Calculated properties

Q: What does HSEsol give for a two-dimensional (2D) nanosheet of calcium iodide (CaI2) [R-3m, No. 166] (4 layers)?
A: The calculated electronic band gap is 4.7 eV.
When bulk CaI2 (P-3m1) is measured, the band gap is 6.0 eV.